Calculated properties

[DD-PBE0 on HSE06 geometries] wurtzite GaN (P63mc), B on Ga's site next to Fe on Ga's site, charge -1, spin 2, about C1 symmetry, nucleus: Ga with 4 N at 1.91 to 2.00 Å, 3.09 Å from the atom with the most spin: quadrupole coupling eQVzz/h of ⁶⁹Ga = -16.4 MHz, net spin on the atom (in its Voronoi cell) = 0.005 electrons
[PBEsol on HSE06 geometries] beta-Ga2O3 (#12), Tc incorporated on the Ga sublattice, charge +3, spin 1/2, on the Ga site with 4 O at a mean 1.84 Å, about Cs symmetry, nucleus: Ga with 6 O at 1.90 to 2.23 Å, 3.55 Å from the atom with the most spin, mean of 2 alike: quadrupole coupling eQVzz/h of ⁶⁹Ga = 21.2 MHz, net spin on the atom (in its Voronoi cell) = 0.007 electrons